Simulation summary

Within HSE06 on r2SCAN geometries, an O atom (bonded to 3 In and 1 Zn at 2.08 to 2.26 Å) in amorphous In-Zn-O with In:Zn = 5:1 (defect-free, melt-quenched sample 2) (remark: such values missed their lab check; a learned potential made the glass; the sign means little, as η is near 1) is found to have a ¹⁷O quadrupolar coupling constant C_Q of -2.11 MHz.